DFT results

LuCl₃, free-standing 2D crystal | HSE | electron affinity: 2.50 eV
Sr2ZrSnO6 (space group P4/mcc) | r²SCAN | energy of formation: -3.08 eV/atom
tetragonal ordered In₀.₅Sc₀.₂₅Al₀.₂₅N (space group I4̄) | MACE-MPA-0 (machine-learned potential) | lowest optical phonon at the zone centre (negative if imaginary): 127.3 cm⁻¹
Sr2MnGa3O8 (space group P21) | PBE+U | energy of formation: -2.52 eV/atom